## Heusler Ni<sub>2</sub>NbGa, (3 3 1) facet, spin polarisation off
r2SCAN meta-GGA results
E<sub>surf</sub>: 2.0 J m-2

## SrIn<sub>2</sub>P<sub>2</sub> in P6<sub>3</sub>/mmc, #194
HSE06 hybrid DFT results
theoretical direct band gap: 0.94 eV

## CaZnTeS in R3m
r2SCAN meta-GGA results
lattice thermal conductivity along the most conductive direction at 300 K (BTE, r2SCAN): 5.00 W m-1 K-1

## M'-LuTaO<sub>4</sub> in P2/c, #13
HSEsol results
formation enthalpy: -3.4 eV/atom

## Hf<sub>5</sub>Ge<sub>3</sub> in P6<sub>3</sub>/mcm, #193
r2SCAN meta-GGA results
width of the energy window where the principal components of Re ε differ in sign: 0.00 eV
CIELAB chroma C*<sub>ab</sub>: 5
CIELAB L*: 77
a*: -3
CIE b*: 4
minimum principal-axis plasma energy ħω_p,min: 2.60 eV

## ScIr<sub>3</sub>B in Pm-3m, #221
r2SCAN meta-GGA results
remark: with spin-orbit coupling
E<sub>compound</sub> − E<sub>competing</sub> phases: 104 meV/atom

## Ni<sub>3</sub>Sn in P6<sub>3</sub>/mmc, #194
GGA-PBEsol results
theoretical density: 9.86 g/cm^3
E<sub>compound</sub> − E<sub>competing</sub> phases: -26 meV/atom
D(E<sub>F</sub>): 0.52 per eV per atom

## La<sub>4</sub>Zn<sub>2</sub>O in I4/mmm, #139
phonons alone in r2SCAN, at 300 K results
electron λ<sub>mfp</sub> (300 K, r2SCAN, any SOC correction applied): 6.8 nm
resistivity due to electron-phonon scattering at 300 K: 52.70 uOhm cm

## Ba<sub>2</sub>PdIn<sub>3</sub> in Cm, #8
r2SCAN meta-GGA results
theoretical band gap E<sub>g</sub>: 0.0 eV

## YPSe4 in P-1
r2SCAN+rVV10 results
a-axis lattice thermal conductivity at 300 K (r2SCAN, phonon BTE): 2.25 W m-1 K-1
κ<sub>L</sub> along b at 300 K (r2SCAN, phonon BTE): 1.79 W m-1 K-1
lattice contribution to the c-axis thermal conductivity at 300 K from Boltzmann transport theory at the r2SCAN level: 0.68 W m-1 K-1
mean free path above which phonons carry half of the heat at 300 K (Boltzmann transport, r²SCAN): 27.0 nm
r2SCAN-BTE orientationally averaged lattice thermal conductivity at 300 K in the isotopically pure limit: 1.60 W m-1 K-1
4ph scattering rate Γ<sub>4ph</sub> normalised by the total rate for heat-carrying modes at 300 K (BTE with r2SCAN force constants): 7.2 %

## Ga<sub>4</sub>BiAs<sub>3</sub> in P-43m, #215
r2SCAN+rVV10 results
theoretical density: 6.02 g/cm^3
E<sub>compound</sub> − E<sub>competing</sub> phases: 57 meV/atom
atomisation energy per atom: 3.26 eV/atom
D(E<sub>F</sub>): 0.00 per eV per atom

## HfZr<sub>2</sub>N in Cmc2<sub>1</sub>, #36
r2SCAN, from the Fermi surface results
mean plasma energy ħω_p: 2.54 eV